Compound, Space group, System, Theory, Remark, Result
trigonal HfZrN2, No. 164, -, SevenNet-0 (machine-learned potential), -, elastic constant C44 100.5 GPa; Poisson's ratio (Hill average) 0.320; longitudinal speed of sound in a polycrystal 6.241 km/s; transverse speed of sound in a polycrystal 3.211 km/s; elastic Debye temperature 467.8 K
InGaTe3, Cmc21, -, r2SCAN+D3(BJ)-ATM, -, volume 32 Å³ per atom
trigonal Hf2CoPtGe2, No. 156, -, DFT-PBEsol, -, "resistivity times mean free path, ρλ (in the basal plane) 19.78 10⁻¹⁶ Ω m²; resistivity times mean free path, ρλ (along c) 52.23 10⁻¹⁶ Ω m²; Poisson's ratio (Hill average) 0.323; longitudinal speed of sound in a polycrystal 4.470 km/s; transverse speed of sound in a polycrystal 2.287 km/s; elastic Debye temperature 301.3 K"
TaCoPtZn, I-4m2, -, PET-OMat-S (machine-learned potential), -, shear modulus (Hill average) 58.84 GPa; Young's modulus (Hill average) 161.1 GPa; elastic constant C11 225.8 GPa; elastic constant C12 201.2 GPa; elastic constant C13 170.2 GPa; elastic constant C33 320.0 GPa
Li2NaInCl6, R3, -, DFT-HSE06, -, lattice constant a 6.548 Å; lattice constant c 18.08 Å; density 2.704 g/cm³; mean distance to the nearest neighbour 2.524 Å; shortest distance from Na to its first shell of neighbours 2.723 Å; longest distance from Na to its first shell of neighbours 2.884 Å
cubic MnGa4, No. 229, biaxially strained by +2% in the (111) plane, PBEsol+DMFT, -, largest lasting moment of a d shell in the paramagnet 0.745 μB; largest instantaneous moment of a d shell 2.052 μB; mass enhancement of the quasiparticles 1.765
n = 3 Ruddlesden–Popper Sr4Ti3O10, -, biaxially strained by +1% in the (001) plane, DFT-PBEsol, -, volume 13 Å³ per atom
tetragonal CsNaHgS2, No. 119, -, DFT-PBEsol, -, calculated band gap 0.9 eV
monoclinic In4BAs2PSb2, No. 8, biaxially strained by -1.6% in the (001) plane, DFT-r2SCAN, -, "energy relative to the unstrained cell 4.749 meV/atom; mean in-plane stress, positive in tension -1.803 GPa"
tetragonal La2Rh2AlSi, No. 99, -, PBEsol+DMFT, -, largest lasting moment of a d shell in the paramagnet 0.000 μB; largest instantaneous moment of a d shell 1.187 μB; mass enhancement of the quasiparticles 1.021
tetragonal Ni2CuIn, No. 123, -, DFT-r2SCAN, -, "density of states within about 0.2 eV of the Fermi level 0.338 states/eV per atom; Drude plasma energy (mean over directions) 4.517 eV; Drude plasma energy (in the basal plane) 3.858 eV; Drude plasma energy (along c) 5.608 eV; resistivity times mean free path, ρλ (mean over directions) 15.60 10⁻¹⁶ Ω m²; resistivity times mean free path, ρλ (in the basal plane) 20.57 10⁻¹⁶ Ω m²"
cubic Pb2AlTaO6, No. 225, biaxially strained by -1% in the (001) plane, DFT-PBEsol, -, volume 12 Å³ per atom
monoclinic Cu2ZnSiS2Te2, No. 5, biaxially strained by +1.5% in the (001) plane, DD-r2SCANH, -, calculated band gap 1.8 eV
trigonal PdTe2, No. 164, +1% [11-20] uniaxial strain, DFT-HSE06, -, "density of states within about 0.2 eV of the Fermi level 0.382 states/eV per atom; mean Fermi velocity 7.022 10⁵ m/s; energy relative to the unstrained cell 0.694 meV/atom; uniaxial stress, positive in tension 0.956 GPa"
TaTiZnGa, I-4m2, -, DFT-r2SCAN, -, resistivity from phonons at 300 K (in the basal plane) 17.27 μΩ cm; resistivity from phonons at 300 K (along c) 56.82 μΩ cm; electron-phonon coupling constant λ 0.537; electrons' mean free path at 300 K 5.825 nm
kesterite Cu2ZnSnSe4, I-4, +4.5% shear strain between [110] and [001], vdW-DF2, -, energy relative to the unstrained cell 4.572 meV/atom; shear stress 1.219 GPa
ZrTiSe2Te2, P3m1, -, HSE06+D3(BJ), -, volume 24 Å³ per atom
tetragonal K2NaLiTe2, No. 115, -, PET-MAD-S 1.6 (machine-learned potential), -, energy of formation -1.2 eV per atom
orthorhombic Sr2Bi2O7, No. 74, biaxially strained by +0.5% in the (010) plane, DFT-r2SCAN, -, "energy relative to the unstrained cell 0.467 meV/atom; mean in-plane stress, positive in tension 0.986 GPa"
TaIrRuAl, R3m, -, HISS, -, density of states within about 0.4 eV of the Fermi level 0.740 states/eV per atom
D03 Mg3La, -, -, DFT-r2SCAN, "doubtful: the k-mesh, or the interpolation on it, may be too coarse", density of states within about 0.2 eV of the Fermi level 0.428 states/eV per atom; mean Fermi velocity 6.508 10⁵ m/s
Ta2Nb2VN5, P-6m2, -, HISS, -, calculated band gap 0.0 eV
Sc3Zr, Pm-3m, -, DFT-r2SCAN, -, lattice constant a 4.590 Å; density 3.883 g/cm³; mean distance to the nearest neighbour 3.245 Å
tetragonal Zn3InO4, No. 121, -, r2SCAN+rVV10, doubtful: it includes the strain energy of another functional's geometry, energy of formation -1.5 eV per atom